| crystal | case | functional | remark | result |
|---|---|---|---|---|
| Zn in place of one Rh atom 2.2 Å below the Rh(111) surface | - | BEEF-vdW on rescaled rev-vdW-DF2 geometries | the same calculation in rev-vdW-DF2 missed its lab check on pure metals | substitutional energy of Zn at the Rh site (μ_Zn and μ_Rh from the pure solids) -0.63 eV; solute segregation energy (zero at the corresponding site 4.3 Å deep, negative where this site is more stable) -0.30 eV |
| W-doped stepped Mo(321) (one dopant atom on the Mo site 2.3 Å below the surface) | - | r²SCAN+rVV10 on rescaled rev-vdW-DF2 geometries | the same calculation in rev-vdW-DF2 missed its lab check on pure metals | substitutional energy of W at the Mo site (μ_W and μ_Mo from the pure solids) 0.00 eV; solute segregation energy (zero at the corresponding site 4.0 Å deep, negative where this site is more stable) -0.01 eV |
| substitutional Br on one Sc site 2.6 Å below the Sc-terminated ScSi(010) surface | axes c < a < b, Br relaxes off the site | r²SCAN+rVV10 on rescaled rev-vdW-DF2 geometries | the same calculation in rev-vdW-DF2 missed its lab check on pure metals; run without spin, though it may be magnetic | formation energy of substitutional Br on the Sc site relative to HBr(g) − 1/2 H2(g) and Sc(s) 3.93 eV |
| N_Si in Ti5Si3(0001) (Si/Ti-terminated, site depth 5.1 Å) | - | RPBE on rescaled rev-vdW-DF2 geometries | the same calculation in rev-vdW-DF2 missed its lab check on pure metals | substitution energy of N for Si (N referenced to gas-phase NH3 minus 3/2 H2, Si to solid Si) 2.34 eV |